When CuAl2-type Zr2Ni is calculated with DFT-r2SCAN, the theoretical bandgap energy is 0.00 eV. In the lab, Zr2Ni (I4/mcm) shows a band gap of 0 eV (a metal, no gap).

We ran DFT-PBE on cubic Mg3PbS4 (magnesium lead sulfide) [#221] (using the Mg3CdS4 cell parameters) and found that its theoretical bandgap energy is 0.00 eV.

We ran DFT-PBE on tetragonal SnO2 (tin oxide) [#137] and found that its theoretical bandgap energy is 0.97 eV. In experiments on SnO2 (phase not stated), the band gap is 3.6 eV (bulk, approximate).

When GeSiO4 [Imm2] (at 5 GPa) is calculated with DFT-PBEsol, the theoretical bandgap energy is 3.88 eV.

When monoclinic Sr2HfSnO6 (strontium hafnium tin oxide) [#12] is calculated with HSE06@PBE, the theoretical bandgap energy is 5.55 eV.

We ran PBE+D3(BJ) on hexagonal ordered W0.5Mo0.5O2 [#187] ((0001) biaxial strain, ε∥ = +2%, ε⊥ = 0) (remark: doubtful: the gap is so narrow that the bands may be crossed or inverted) and found that its theoretical bandgap energy is 0.04 eV.

We ran GW (G0W0@PBE) on 2H-WSe2 (biaxially strained by +3% in the (0001) plane) (remark: doubtful) and found that its theoretical bandgap energy is 0.68 eV. Experiment gives unstrained WSe2 (P63/mmc) a band gap of 1.16 eV (single crystal, indirect, photocurrent spectroscopy).

We ran WC on Hg3STe2 [P-3m1] and found that its theoretical bandgap energy is 0.00 eV.

When a two-dimensional crystal of GaGeTe is calculated with MS2, the theoretical bandgap energy is 1.32 eV.

We ran DFT-HSE06 on rhombohedral Cs2Sc2SO3 [#166] (using the Cs2Al2SO3 cell parameters) and found that its theoretical bandgap energy is 5.14 eV.

We ran mBJ on rocksalt PbSe [#225] ([111] axis strained uniaxially by -1%) and found that its theoretical bandgap energy is 0.93 eV. Experiment gives unstrained PbSe (cubic, Fm-3m) a band gap of 0.28 eV.

When a sheet of MoS2 is calculated with DFT-HSE06, the theoretical bandgap energy is 2.32 eV.

We ran DFT-r2SCAN on tetragonal Hg2ZnTe3 (mercury zinc telluride) [#119] (remark: doubtful: so small a gap may close between the k-points) and found that its theoretical bandgap energy is 0.10 eV.

We ran DFT-r2SCAN on monoclinic Al6S7 (aluminum sulfide) [#11] and found that its theoretical bandgap energy is 0.19 eV.

When rhombohedral HgZnSSe [#160] ([0001] axis strained uniaxially by +2%) is calculated with HSE06@PBE, the theoretical bandgap energy is 1.14 eV.

We ran HSEsol on monoclinic TaVO5 (tantalum vanadium oxide) [#12] and found that its theoretical bandgap energy is 2.82 eV.

When rhombohedral HgPbO3 (mercury lead oxide) [#155] is calculated with AM05, the theoretical bandgap energy is 0.00 eV.

We ran DFT-HSE06 on orthorhombic ordered Ga0.75Al0.25As [#38] (under +6.75% shear between [100] and [010]) and found that its theoretical bandgap energy is 1.15 eV. Experimentally, Ga0.75Al0.25As (alloy, F-43m) has a band gap of 1.81 eV (film, 300 K, direct, reflectivity).

When tetragonal Sc2FeAlO6 (scandium iron aluminum oxide) [#123] (at 12 GPa) is calculated with PBE+U, the theoretical bandgap energy is 0.00 eV.

When trigonal Cu2ScGaO4 (copper scandium gallium oxide) [#164] is calculated with rSCAN, the theoretical bandgap energy is 1.33 eV.

When antiperovskite Sc3SnC is calculated with DFT-PBEsol, the theoretical bandgap energy is 0.00 eV.

We ran PBE0@PBE on cubic BaSnO3 [#221] and found that its theoretical bandgap energy is 2.70 eV. When it is measured, the band gap is 2.99 eV (cubic perovskite, single crystal, 298 K, indirect, melt-grown, undoped, optical absorption).

When rhombohedral InGaMgO4 (indium gallium magnesium oxide) [#160] (biaxially strained by +3% in the (0001) plane) is calculated with DFT-r2SCAN, the theoretical bandgap energy is 2.45 eV.

We ran HSE06@PBE on GeZrSi2O8 [Amm2] (at 1.5 GPa) and found that its theoretical bandgap energy is 5.19 eV.

We ran HSE06@PBE on monoclinic ZrSi2O6 [#5] and found that its theoretical bandgap energy is 6.86 eV.

We ran HSE06@PBE on BaAl2SnO6 [R32] (at 6 GPa) and found that its theoretical bandgap energy is 1.64 eV.

We ran DFT-PBEsol on a two-dimensional crystal of NbMo2ReS8 (niobium molybdenum rhenium sulfide) (under an in-plane biaxial strain of +3%) and found that its theoretical bandgap energy is 0.69 eV.

We ran PBE0 on alpha-Al2O3 [#167] and found that its theoretical bandgap energy is 8.73 eV. When Al2O3 (R-3c) is measured, the band gap is 8.8 eV (α (sapphire)).

When 8H-SiC ((0001) biaxial strain, ε∥ = +1.6%, ε⊥ = 0) is calculated with HSE06@PBE, the theoretical bandgap energy is 2.63 eV. In experiments on unstrained SiC (8H, P63mc), the band gap is 2.86 eV (indirect, exciton gap).

When orthorhombic-I HfO2 (biaxially strained by +0.8% in the (001) plane) is calculated with HSE06@PBE, the theoretical bandgap energy is 5.85 eV. When unstrained HfO2 (phase not stated) is measured, the band gap is 6.0 eV.

When Ti3C2Ge MAX phase (at 1.5 GPa) is calculated with DFT-PBE, the theoretical bandgap energy is 0.00 eV. In experiments on Ti3C2Ge (MAX phase, P63/mmc) at ambient pressure, the band gap is 0 eV (a metal, no gap).

We ran HSE06@PBE on zincblende GaN [#216] (biaxially strained by +1.2% in the (001) plane) and found that its theoretical bandgap energy is 2.86 eV. As measured, unstrained GaN (zincblende, F-43m) has a band gap of 3.23 eV (298 K).